DFT results

With r2SCAN+rVV10, we obtain for a (110)-oriented CaGa<sub>2</sub>SnAs<sub>4</sub> surface in #121 a γ<sub>surf</sub> of 0.62 J/m^2.

Calculations on cesium hydrosulfide in #87 with r2SCAN+rVV10 yield a formation enthalpy of -0.97 eV per atom. In the lab, CsSH (Pm-3m) shows a formation enthalpy of -263 kJ/mol, or -0.909 eV/atom (298 K).